Computed values

Rb₂ThF₆ in P6̄2m, #189; r2SCAN+rVV10; ΔHf -3.9 eV per atom